DFT results

We ran r²SCAN molecular dynamics on the recoil ejection of Cl from the surface of chlorinated rutile TiO2(110), with 2.6 terminal Cl and 2.6 bridging Cl per nm² (outermost Cl atom with 1 Cl-Ti bond to the surface, 4.646 eV recoil along the outward surface normal, 1.15 nm² cell, 0 K, single trajectory) and found that its magnetisation integrated within the Cl's atomic spheres at t = 10.49 fs is 0.00 μB, its magnetisation integrated within the Cl's atomic spheres at t = 23.58 fs is 0.00 μB, its magnetisation integrated within the Cl's atomic spheres at t = 40.05 fs is 0.00 μB, its magnetisation integrated within the Cl's atomic spheres at t = 58.05 fs is 0.32 μB and its magnetisation integrated within the Cl's atomic spheres at t = 82.05 fs is 0.42 μB.